DFT results

Formula & System & Method & Remark & Result \\
\hline
clean copper (111) surface & reaction HfCp2Me2 → Hf(C5H5)2Me* + Me* (HfCp2Me2 = bis(cyclopentadienyl)dimethylhafnium), 0.88 nm² cell & r²SCAN+rVV10 & - & d$_{TS}$(Hf–C) of the bond cleaved in the reaction 2.75 Å; lower limit on the imaginary-mode wavenumber at the TS 26 cm^-1 \\
bare TiN(100) & reaction HfCp2Me2 → Hf(C5H5)2Me* + Me* (HfCp2Me2 = bis(cyclopentadienyl)dimethylhafnium), 1.16 nm² cell & r²SCAN+rVV10 & - & d$_{TS}$(Hf–C) of the bond cleaved in the reaction 2.65 Å; lower limit on the imaginary-mode wavenumber at the TS 136 cm^-1 \\
H-covered Ru(0001) (1 ML, fcc sites) & reaction HfCp(NMe2)3 → Hf(NMe2)3* + C5H5* (HfCp(NMe2)3 = (cyclopentadienyl)tris(dimethylamido)hafnium), 1.01 nm² cell & r²SCAN+rVV10 & crowded by its periodic images & smallest of the 5 scissile hafnium–carbon bond distances at the transition state 2.76 Å; longest hafnium–carbon distance in the transition state among the 5 such bonds broken in the reaction 4.78 Å; lower limit on the imaginary-mode wavenumber at the TS 28 cm^-1 \\